DFT results

C on B's site next to O on N's site in BN (F-43m) (charge -1, spin 1/2, about Cs symmetry, nucleus: N with 4 B at 1.54 to 1.59 Å, 2.42 Å from the atom with the most spin) was studied in DD-PBE0 on HSE06 geometries, where its isotropic ¹⁴N hyperfine coupling a equals 5.84 MHz, its axial ¹⁴N hyperfine coupling b (A∥ = a + 2b) equals 0.86 MHz, its quadrupole coupling eQVzz/h of ¹⁴N equals -0.55 MHz and its net spin on the atom (in its Voronoi cell) equals 0.016 electrons.
Vanadium (V, which isn't a vacancy) on Al's site in wurtzite AlN (P63mc) (charge -1, spin 3/2, about C1 symmetry, nucleus: N with 3 Al at 1.83 to 1.85 Å and 1 V at 2.07 Å, 2.07 Å from the atom with the most spin) was studied in r2SCAN on HSE06 geometries (remark: in a test radical the isotropic part was over 25% off the all-electron value), where its isotropic ¹⁴N hyperfine coupling a equals -0.65 MHz and its axial ¹⁴N hyperfine coupling b (A∥ = a + 2b) equals -0.57 MHz.